First-principles data

[r2SCAN meta-GGA] N diffusion along the Σ11 (113)[1-10] symmetric tilt grain boundary in bcc Mo (remark: this method missed its lab check): segregation energy relative to the most stable site in bulk Mo (negative = favourable) = -2.53 eV